BaGdTe$_{2}$ (space group P6$_{3}$/mmc) by HSE06 -> calculated band gap 0.00 eV
InWN$_{3}$ (space group R$\bar{3}$m) by HSE06 -> calculated band gap 2.75 eV